WTi (space group No. 221), -1.2% strain applied along the [111] axis by DFT (r2SCAN) => mean density of states in a window of roughly ±0.2 eV centred on E_F 1.598 states/eV per atom, Fermi-surface average of v_F 4.638 10⁵ m/s, E_strain 1.186 meV per atom, uniaxial stress (+ tensile, − compressive) -1.761 GPa
Ti₃WSi₂Ge₂ (space group No. 6), ε_biax = -1.2% in the (001) plane by DFT (PBEsol) (remark: doubtful: the average over energy may be far from the value at the Fermi level itself, and can even change the other way) => mean density of states in a window of roughly ±0.2 eV centred on E_F 0.492 states/eV per atom
WTaC₂ (space group No. 166) by rSCAN => mean density of states in a window of roughly ±0.2 eV centred on E_F 0.377 states/eV per atom, Fermi-surface average of v_F 7.373 10⁵ m/s
WCrN₂ (space group No. 187), ε_biax = -1% in the (0001) plane by DFT (PBEsol) => mean density of states in a window of roughly ±0.2 eV centred on E_F 0.761 states/eV per atom, Fermi-surface average of v_F 3.581 10⁵ m/s, spin polarisation near the Fermi level 8.25 %, maximum spin magnetic moment on a single atom 0.198 Bohr magnetons, E_strain 4.478 meV per atom
PdPtSi₂ (space group No. 31), shear strain of +1.12% between the [001] and [100] directions by DFT (PBE) => mean density of states in a window of roughly ±0.2 eV centred on E_F 0.230 states/eV per atom
ZrSe₃ (space group No. 11), -0.75% strain applied along the [100] axis by GFN1-xTB (tight binding) => mean density of states in a window of roughly ±0.2 eV centred on E_F 0.197 states/eV per atom, E_strain 1.302 meV per atom, uniaxial stress (+ tensile, − compressive) -0.948 GPa
As₃Se₂S (space group No. 164), under 15 GPa by DFT (PBEsol) => mean density of states in a window of roughly ±0.2 eV centred on E_F 0.434 states/eV per atom
Nb₂HfSi₃ (space group No. 65) by LAK => mean density of states in a window of roughly ±0.2 eV centred on E_F 0.441 states/eV per atom